{"compound": "MgZn3Si4N8", "space_group": "P1", "method": "PET-OMat-S (machine-learned potential)", "bulk modulus [GPa]": 181}
{"compound": "GaAl5P5As", "space_group": "Cm", "method": "DFT (PBE)", "bulk modulus [GPa]": 79}